Computed values

Compound; Symmetry; System; Method; Result
YC; Fm-3m; -; optB88-vdW; "average DOS within approximately ±0.2 eV of the Fermi level 0.832 states/eV per atom; ⟨v_F⟩ 5.333 10⁵ m/s; energy relative to the Cmcm phase -113.5 meV per atom"
Ti2Fe2Ir2SnAl; P-4m2; -3% uniaxial strain along [110], other dimensions held; PBEsol; magnetization M 0.1 μ_B/atom
SnSiO3; R3m; -; M11; computed energy gap 8.3 eV
C4H10Se; P1; ε_biax = +1.5% in the (010) plane, all other strains zero; HSE06+D3; CBM effective mass 1.02 m₀
Ru3Co2Al5; R-3m; at 6 GPa; OFR2; average DOS within approximately ±0.2 eV of the Fermi level 0.607 states/eV per atom
Sn2Ge3Se5; Immm; -3% biaxial strain parallel to (001); PBEsol; "strain energy per atom 17.65 meV per atom; ⟨σ_∥⟩ (tension positive) -3.914 GPa"
Ti2Mn2Rh2AlGe; P-4m2; -; PBEsol; enthalpy of formation -0.6 eV per atom
Ti4CO2N; P4/mmm; -; r2SCAN; enthalpy of formation -2.1 eV per atom